DFT results

Task: estimate the r2SCAN result for magnesium gallium arsenide (Mg₂GaAs) [Cm].
Answer: ⟨q_Bader⟩(Mg) 1.58 e, ⟨q_Bader⟩(Ga) -0.71 e and ⟨q_Bader⟩(As) -2.46 e

Q: What does r2SCAN give for WRh₂Pt intermetallic [I4/mmm]?
A: The ⟨q_Bader⟩(W) is 1.18 e, the ⟨q_Bader⟩(Rh) is -0.26 e and the ⟨q_Bader⟩(Pt) is -0.67 e.

Q: What does r2SCAN+rVV10 give for potassium thallium tin bromide (K₃Tl₃SnBr₈) [R3̄m]?
A: The ⟨q_Bader⟩(K) is 0.84 e, the ⟨q_Bader⟩(Tl) is 0.68 e, the ⟨q_Bader⟩(Sn) is 1.18 e and the ⟨q_Bader⟩(Br) is -0.72 e.

Task: estimate the r2SCAN result for LaYAl3 [Cmcm].
Answer: ⟨q_Bader⟩(La) 1.37 e, ⟨q_Bader⟩(Y) 1.53 e and ⟨q_Bader⟩(Al) -0.97 e

Task: estimate the r2SCAN+U result for rubidium potassium cerium bromide (RbK₂CeBr₆) [P2₁/c].
Answer: ⟨q_Bader⟩(Rb) 0.85 e, ⟨q_Bader⟩(K) 0.87 e, ⟨q_Bader⟩(Ce) 2.00 e and ⟨q_Bader⟩(Br) -0.77 e

Task: estimate the r2SCAN result for Rh₄Cu₃ intermetallic [I4/mmm].
Answer: ⟨q_Bader⟩(Rh) -0.09 e and ⟨q_Bader⟩(Cu) 0.12 e

Task: estimate the r2SCAN result for Sr2Pt3ZnSn4 [P-4m2].
Answer: ⟨q_Bader⟩(Sr) 1.43 e, ⟨q_Bader⟩(Pt) -1.38 e, ⟨q_Bader⟩(Zn) -0.01 e and ⟨q_Bader⟩(Sn) 0.32 e

Q: What does r2SCAN+rVV10 give for C₄H₂N₂O₂STl₂ [P2₁/c]?
A: The ⟨q_Bader⟩(Tl) is 0.73 e, the ⟨q_Bader⟩(C) is 0.87 e, the ⟨q_Bader⟩(O) is -1.28 e, the ⟨q_Bader⟩(N) is -1.33 e, the ⟨q_Bader⟩(H) is 0.28 e and the ⟨q_Bader⟩(S) is -0.27 e.

Q: What does r2SCAN give for yttrium manganese gallium carbide (YMn₂Ga₂C) [P4/mmm]?
A: The ⟨q_Bader⟩(Y) is 1.70 e, the ⟨q_Bader⟩(Mn) is 0.63 e, the ⟨q_Bader⟩(Ga) is -0.73 e and the ⟨q_Bader⟩(C) is -1.50 e.

Q: What does r2SCAN give for ScMgNiIr [F-43m]?
A: The ⟨q_Bader⟩(Sc) is 1.57 e, the ⟨q_Bader⟩(Mg) is 1.59 e, the ⟨q_Bader⟩(Ni) is -0.84 e and the ⟨q_Bader⟩(Ir) is -2.32 e.

Q: What does r2SCAN give for HfCr6Ga6 [Imm2]?
A: The ⟨q_Bader⟩(Hf) is 1.48 e, the ⟨q_Bader⟩(Cr) is 0.31 e and the ⟨q_Bader⟩(Ga) is -0.56 e.

Task: estimate the r2SCAN result for ThPb intermetallic [I4₁/amd].
Answer: ⟨q_Bader⟩(Th) 1.16 e and ⟨q_Bader⟩(Pb) -1.16 e

Task: estimate the r2SCAN result for CaAl2Ge2 [P-3m1].
Answer: ⟨q_Bader⟩(Ca) 1.41 e, ⟨q_Bader⟩(Al) 1.79 e and ⟨q_Bader⟩(Ge) -2.50 e

Task: estimate the r2SCAN+rVV10 result for lithium thallium zirconium selenide (LiTlZrSe₃) [P2₁/m].
Answer: ⟨q_Bader⟩(Li) 0.86 e, ⟨q_Bader⟩(Tl) 0.62 e, ⟨q_Bader⟩(Zr) 2.04 e and ⟨q_Bader⟩(Se) -1.17 e

Q: What does r2SCAN give for URh₂B₂C [I4/mmm]?
A: The ⟨q_Bader⟩(U) is 1.87 e, the ⟨q_Bader⟩(Rh) is -0.50 e, the ⟨q_Bader⟩(B) is 0.73 e and the ⟨q_Bader⟩(C) is -2.32 e.

Task: estimate the r2SCAN result for Ni₆BP₂ [P6̄2m].
Answer: ⟨q_Bader⟩(Ni) 0.18 e, ⟨q_Bader⟩(B) -0.30 e and ⟨q_Bader⟩(P) -0.39 e

Task: estimate the r2SCAN+rVV10 result for Ba₆SnTe₃I₂ [C2/m].
Answer: ⟨q_Bader⟩(Ba) 1.35 e, ⟨q_Bader⟩(Sn) -2.11 e, ⟨q_Bader⟩(Te) -1.43 e and ⟨q_Bader⟩(I) -0.85 e

Q: What does r2SCAN give for RhSi₄As₄ [P1]?
A: The ⟨q_Bader⟩(Rh) is -0.69 e, the ⟨q_Bader⟩(Si) is 1.04 e and the ⟨q_Bader⟩(As) is -0.86 e.

Q: What does r2SCAN+rVV10 give for SeS2 [C2]?
A: The ⟨q_Bader⟩(Se) is 0.24 e and the ⟨q_Bader⟩(S) is -0.12 e.

Q: What does r2SCAN+U give for Ag₃UI₂Br₆ [C2/m]?
A: The ⟨q_Bader⟩(Ag) is 0.46 e, the ⟨q_Bader⟩(U) is 2.28 e, the ⟨q_Bader⟩(I) is -0.33 e and the ⟨q_Bader⟩(Br) is -0.50 e.

Q: What does r2SCAN give for scandium ruthenium silicide (Sc₄Ru₃Si) [P4/mmm]?
A: The ⟨q_Bader⟩(Sc) is 1.48 e, the ⟨q_Bader⟩(Ru) is -1.55 e and the ⟨q_Bader⟩(Si) is -1.30 e.

Task: estimate the r2SCAN result for Rb₃TiOF₅ [I4mm].
Answer: ⟨q_Bader⟩(Rb) 0.91 e, ⟨q_Bader⟩(Ti) 2.40 e, ⟨q_Bader⟩(O) -1.12 e and ⟨q_Bader⟩(F) -0.80 e

Q: What does r2SCAN+U give for Bi₂Cu₅B₄O₁₄ [P1̄]?
A: The ⟨q_Bader⟩(Bi) is 1.92 e, the ⟨q_Bader⟩(Cu) is 1.23 e, the ⟨q_Bader⟩(B) is 2.42 e and the ⟨q_Bader⟩(O) is -1.40 e.

Task: estimate the r2SCAN result for ScCoRuSn intermetallic [F4̄3m].
Answer: ⟨q_Bader⟩(Sc) 1.50 e, ⟨q_Bader⟩(Co) -0.47 e, ⟨q_Bader⟩(Ru) -1.16 e and ⟨q_Bader⟩(Sn) 0.13 e